{"formula": "BPH4", "sg": "Pmmn, No. 59", "xc": "r²SCAN+rVV10", "density ρ [g/cm3]": 1.26, "energy relative to competing phases [meV/atom]": 9, "atomization energy per atom [eV/atom]": 3.37}
{"formula": "Rb3K3NaMg7H8F13", "sg": "Pmm2", "xc": "r²SCAN", "density ρ [g/cm3]": 3.03, "energy relative to competing phases [meV/atom]": 30, "atomization energy per atom [eV/atom]": 3.67}
{"formula": "CoSiSe", "sg": "P21/c, No. 14", "xc": "r²SCAN+rVV10", "density ρ [g/cm3]": 6.22, "energy relative to competing phases [meV/atom]": 138, "atomization energy per atom [eV/atom]": 4.50}
{"formula": "GaVO4", "sg": "P21/c, No. 14", "xc": "r²SCAN", "density ρ [g/cm3]": 3.26, "energy relative to competing phases [meV/atom]": 15, "atomization energy per atom [eV/atom]": 5.46}
{"formula": "CaCoTi2O6", "sg": "R3, No. 146", "xc": "r²SCAN+U", "density ρ [g/cm3]": 4.32, "energy relative to competing phases [meV/atom]": 26}
{"formula": "Mg3TiO3N", "sg": "P4/mmm", "xc": "r²SCAN", "density ρ [g/cm3]": 4.03, "energy relative to competing phases [meV/atom]": 106, "atomization energy per atom [eV/atom]": 5.50, "D(EF) [per eV per atom]": 0.15}
{"formula": "LiO2", "sg": "P4/mbm, No. 127", "xc": "r²SCAN", "density ρ [g/cm3]": 2.64, "energy relative to competing phases [meV/atom]": 98, "atomization energy per atom [eV/atom]": 3.35, "D(EF) [per eV per atom]": 0.35}
{"formula": "L21 ScCu2Al", "xc": "PBEsol", "density ρ [g/cm3]": 5.75, "energy relative to competing phases [meV/atom]": -24, "D(EF) [per eV per atom]": 0.39}
{"formula": "TaIrSi", "sg": "Pnma, No. 62", "xc": "r²SCAN", "density ρ [g/cm3]": 15.14, "energy relative to competing phases [meV/atom]": -172, "atomization energy per atom [eV/atom]": 7.46, "D(EF) [per eV per atom]": 0.17}
{"formula": "PdSeS", "sg": "P212121, No. 19", "xc": "r²SCAN+rVV10", "density ρ [g/cm3]": 5.85, "energy relative to competing phases [meV/atom]": 14, "atomization energy per atom [eV/atom]": 3.71}
{"formula": "LiLu4MgPt4Bi5", "sg": "P3m1, No. 156", "xc": "r²SCAN", "density ρ [g/cm3]": 11.47, "energy relative to competing phases [meV/atom]": 55, "atomization energy per atom [eV/atom]": 4.58, "D(EF) [per eV per atom]": 0.028}
{"formula": "SrAc2H4S2", "sg": "I4/mmm, No. 139", "xc": "r²SCAN", "density ρ [g/cm3]": 5.86, "energy relative to competing phases [meV/atom]": 50, "atomization energy per atom [eV/atom]": 4.10}
{"formula": "NaBeB3O6", "sg": "Pna21", "xc": "r²SCAN", "density ρ [g/cm3]": 2.25, "energy relative to competing phases [meV/atom]": 9, "atomization energy per atom [eV/atom]": 6.31}
{"formula": "Y3Ru3Ga", "sg": "Cmcm, No. 63", "xc": "r²SCAN", "density ρ [g/cm3]": 7.35, "energy relative to competing phases [meV/atom]": 15, "atomization energy per atom [eV/atom]": 5.32, "D(EF) [per eV per atom]": 0.61}
{"formula": "CsCuVO4", "sg": "Pna21, No. 33", "xc": "r²SCAN+U", "density ρ [g/cm3]": 4.10, "energy relative to competing phases [meV/atom]": 57}
{"formula": "MnCN2", "sg": "I-42d", "xc": "r²SCAN", "density ρ [g/cm3]": 5.00, "atomization energy per atom [eV/atom]": 4.94}
{"formula": "Ta5Fe6GeSb4", "sg": "P1, No. 1", "xc": "r²SCAN", "density ρ [g/cm3]": 11.49, "energy relative to competing phases [meV/atom]": 104, "atomization energy per atom [eV/atom]": 5.21}
{"formula": "NaMg5CdInO8", "sg": "P-1, No. 2", "xc": "r²SCAN", "density ρ [g/cm3]": 4.99, "energy relative to competing phases [meV/atom]": 90, "atomization energy per atom [eV/atom]": 4.64}
{"formula": "RuNbN", "sg": "P4/nmm, No. 129", "xc": "r²SCAN", "density ρ [g/cm3]": 9.61, "atomization energy per atom [eV/atom]": 6.53, "D(EF) [per eV per atom]": 0.601}
{"formula": "Cs2BaPbV2O8", "sg": "P21, No. 4", "xc": "r²SCAN", "density ρ [g/cm3]": 5.20, "energy relative to competing phases [meV/atom]": 16, "atomization energy per atom [eV/atom]": 5.26}
{"formula": "La2GeI2", "sg": "R-3m, No. 166", "xc": "r²SCAN+D4", "density ρ [g/cm3]": 5.26, "energy relative to competing phases [meV/atom]": -20}
{"formula": "Zn2Pt2SnO8", "sg": "C2/m, No. 12", "xc": "r²SCAN", "density ρ [g/cm3]": 8.28, "energy relative to competing phases [meV/atom]": 84, "atomization energy per atom [eV/atom]": 4.26}
{"formula": "Ca2GeSe3", "sg": "P-3m1", "xc": "r²SCAN+rVV10", "density ρ [g/cm3]": 4.36, "energy relative to competing phases [meV/atom]": 75, "atomization energy per atom [eV/atom]": 4.33}
{"formula": "SbSe", "sg": "R-3m, No. 166", "xc": "rev-vdW-DF2", "density ρ [g/cm3]": 5.90, "energy relative to competing phases [meV/atom]": 5, "D(EF) [per eV per atom]": 0.04}
{"formula": "LiSc2Au", "sg": "F-43m, No. 216", "xc": "r²SCAN", "density ρ [g/cm3]": 6.78, "energy relative to competing phases [meV/atom]": 238, "atomization energy per atom [eV/atom]": 3.56}
{"formula": "VIrGe", "sg": "F-43m", "xc": "r²SCAN", "density ρ [g/cm3]": 10.76, "energy relative to competing phases [meV/atom]": -114, "atomization energy per atom [eV/atom]": 5.77}
{"formula": "RaGaSi5", "sg": "Pnma, No. 62", "xc": "r²SCAN", "density ρ [g/cm3]": 4.85, "energy relative to competing phases [meV/atom]": 50, "atomization energy per atom [eV/atom]": 4.09, "D(EF) [per eV per atom]": 0.13}
{"formula": "K3MoO4", "sg": "Pnma, No. 62", "xc": "r²SCAN+U", "density ρ [g/cm3]": 3.11, "energy relative to competing phases [meV/atom]": 7}
{"formula": "Cs2HgTiO4", "sg": "P21/m", "xc": "r²SCAN+U", "density ρ [g/cm3]": 5.99, "energy relative to competing phases [meV/atom]": 53}
{"formula": "CsMnGaF7", "sg": "C2, No. 5", "xc": "r²SCAN+U", "density ρ [g/cm3]": 4.35, "energy relative to competing phases [meV/atom]": 20}
{"formula": "MgGe3Se4", "sg": "R3m, No. 160", "xc": "r²SCAN+rVV10", "density ρ [g/cm3]": 5.26, "energy relative to competing phases [meV/atom]": 63, "atomization energy per atom [eV/atom]": 3.59}
{"formula": "ScInTeSe", "sg": "R3m, No. 160", "xc": "r²SCAN", "density ρ [g/cm3]": 5.39, "energy relative to competing phases [meV/atom]": 78, "atomization energy per atom [eV/atom]": 3.97}